| formula | space group | functional | result |
|---|---|---|---|
| B2SO6 | Ibam | DFT (r2SCAN) | atomic volume 10 Å3/atom |
| PdK3H5 | P4/mbm | DFT (r2SCAN) | electron mass m* in the basal (ab) plane 1.3 m_0; electron effective mass along the c axis 0.89 m_0 |